DFT results

formula & space group & functional & volume per atom [Å^3/atom] \\
\hline
Cs$_2$SrZn$_2$Se$_4$ & C2/m & optB88-vdW & 31.6 \\
Zr$_2$PdCu$_3$Al$_2$ & P3m1 & MACE-MPA-0 (machine-learned potential) & 16.1 \\